[optB88-vdW//rev-vdW-DF2] H atom transfer from adsorbed C₂H₅ to the Si-terminated Mo₃Si(110) surface, leaving CH₃CH* (remark: the same calculation in rev-vdW-DF2 missed its lab check): activation barrier from the adsorbed reactant = 0.93 eV
[RPBE//rev-vdW-DF2] CH₃C(CH)C(CH₂)CH₃* → CH₃C(C)C(CH₂)CH₃* + H* on Ru(0001): activation barrier from the adsorbed reactant = 0.25 eV
[rev-vdW-DF2] reaction Mo((CH3)3CN)(NH3)* → Mo((CH3)3CNH)(NH2)* on Mo/N-terminated β-Mo2N(001) (remark: this method missed its lab check): activation barrier from the adsorbed reactant = 1.28 eV
[r²SCAN+rVV10//rev-vdW-DF2] 1,3-CHD* → cyclo[CH₂CHCHCHCHCH]* + H* on the Rh(111) surface, chd: 1,3-cyclohexadiene (remark: the same calculation in rev-vdW-DF2 missed its lab check; the saddle is mainly another motion than the bond's breaking; the slab's lower magnetic state isn't used): activation barrier from the adsorbed reactant = 0.28 eV, energy of the transition state relative to the gas-phase reactant = -2.53 eV